Compound & System & Theory & Remark & Minimum N-Ta distance between adsorbate N and surface Ta [angstrom] \\
\hline
HNEtMe adsorbed on bare cubic TaN(100), distorted & intact molecule, surface coverage 0.65 nm^-2 & rev-vdW-DF2 & the thin slab distorts; the surface is metastable, as it has a lower form & 2.36 \\